Calculations on a neutral Zn-site vacancy (V(Zn)) in Ni3Si2Zn (space group P6/mmm) (relative to the pure elements, supercell of 36 atoms) with PBEsol yield a formation energy E_f of 1.9 eV.
Calculations on Nb2S6V (space group Cm) with vdW-DF2 yield a volume of 21 Å^3/atom.
Calculations on a neutral Mg-site vacancy (V(Mg)) (3-fold site) in Mg2S4TeZn3 (space group Cm) (relative to the pure elements, supercell of 30 atoms) with r2SCAN+D3(BJ)-ATM yield a formation energy E_f of 4.7 eV.
With EV93, we obtain for GaIrZn (space group P-62m) a density of electronic states g(E) within roughly 0.2 eV on either side of the Fermi level of 0.360 states/eV per atom.